First-principles data

CH3OH adsorbed on the (211) face of rhodium already covered with 1.7 cyclopentadienyl ligands per square nanometer, slab cell with a surface area of 1.78 nm² / r²SCAN+rVV10//rev-vdW-DF2 (remark: the same calculation in rev-vdW-DF2 missed its lab check on clean surfaces; the search may have missed a lower arrangement of the layer; the slab's lower magnetic state isn't used) / E_ads (negative if bound): -0.86 eV
SiH3Cl adsorbed on Si-terminated tetragonal MoSi2(112) precovered with 4.0 PF3 per nm², 1.24 nm² cell / r²SCAN+rVV10//rev-vdW-DF2 (remark: the same calculation in rev-vdW-DF2 missed its lab check on clean surfaces; an adsorbed state may be short-lived; the layer has a lower arrangement that the search missed; the search may have missed a lower arrangement of the layer) / E_ads (negative if bound): -0.45 eV / change in adsorbate binding energy from the clean surface (positive = weakened, negative = strengthened): -0.11 eV